DFT results

According to mBJ, Ga4As2PBi (No. 111) has a harmonic average of the effective mass of holes over crystal directions of 0.121 m0.